Compound & Case & Functional & Remark & Average interatomic distance in the bonds that stretch [Å] \\
\hline
amorphous InGaZnO$_{4}$ with a surface OH density of 6.9 nm⁻² & band of the C-C stretch of CH3 bonded to C (mixed with the O-C stretch of CH bonded to two C and O; the lower in wavenumber of 2 such; one mode per cell) at the reacting site after the step O-AlMe(OiPr)* + H2O → O-Al(OH)(OiPr)* + CH4 (earlier: AlMe2(OiPr) monomer binds at O-H and loses Me as CH4), 1.2 nm² cell & GGA-PBEsol & one small patch, and a learned potential made the glass; the product may have lower forms & 1.514 \\